1. monoclinic GeBiSbTe4 (C2/m), 2D slab, 1 monolayer: rev-vdW-DF2 average nearest-neighbor distance ⟨dNN⟩ 2.963 Å, thickness between the outermost atoms 11.00 Å, unit cell dimension a 4.295 Å, lattice constant b 7.452 Å
2. Pt2Ni3 (C2/m), (100) surface, 11.2 Å film: GGA-PBE average nearest-neighbor distance ⟨dNN⟩ 2.565 Å, film thickness (nucleus to nucleus) 10.22 Å, separation of the closest pair of atoms 2.536 Å
3. monoclinic SnSSe (Pm), 2D slab, layer count 2: PBE+D3(BJ) average nearest-neighbor distance ⟨dNN⟩ 2.635 Å, thickness between the outermost atoms 9.060 Å, average interlayer spacing 5.864 Å
4. (0001)-oriented rhombohedral CoAlO3 surface (R-3), 4.3 Å slab: GGA-PBEsol average nearest-neighbor distance ⟨dNN⟩ 1.761 Å, film thickness (nucleus to nucleus) 2.712 Å, separation of the closest pair of atoms 1.730 Å
5. orthorhombic GeS (Pnma), 2D slab, layer count 2: rev-vdW-DF2 average nearest-neighbor distance ⟨dNN⟩ 2.433 Å, thickness between the outermost atoms 7.860 Å, average interlayer spacing 5.238 Å
6. low cristobalite (SiO2), (001) surface plane, 7.1 Å slab: GGA-PBE average nearest-neighbor distance ⟨dNN⟩ 1.599 Å, film thickness (nucleus to nucleus) 6.314 Å, separation of the closest pair of atoms 1.533 Å
7. (110)-oriented half-Heusler LuPtBi surface, 7.1 Å slab: GGA-PBE average nearest-neighbor distance ⟨dNN⟩ 2.828 Å, film thickness (nucleus to nucleus) 5.222 Å, separation of the closest pair of atoms 2.725 Å
8. (11-20)-oriented hexagonal IrAl3 surface (P63/mmc), 6.4 Å slab: GGA-PBE average nearest-neighbor distance ⟨dNN⟩ 2.503 Å, film thickness (nucleus to nucleus) 4.508 Å, separation of the closest pair of atoms 2.385 Å
9. (110)-oriented cubic CsI surface, 9.9 Å slab: GGA-PBE average nearest-neighbor distance ⟨dNN⟩ 4.002 Å, film thickness (nucleus to nucleus) 6.574 Å, separation of the closest pair of atoms 3.971 Å
10. (110)-oriented orthorhombic AgCuAl2 surface (Pmmm), 6.1 Å slab: GGA-PBEsol average nearest-neighbor distance ⟨dNN⟩ 2.598 Å, film thickness (nucleus to nucleus) 4.253 Å, separation of the closest pair of atoms 2.514 Å
11. (11-20)-oriented trigonal PbAl2HfO6 surface (P-3m1), 3.5 Å slab: GGA-PBE average nearest-neighbor distance ⟨dNN⟩ 1.906 Å, film thickness (nucleus to nucleus) 2.294 Å, separation of the closest pair of atoms 1.746 Å
12. BaAgAs (P63/mmc), (11-20) surface, 4.6 Å film: r²SCAN average nearest-neighbor distance ⟨dNN⟩ 2.778 Å, film thickness (nucleus to nucleus) 2.177 Å, separation of the closest pair of atoms 2.532 Å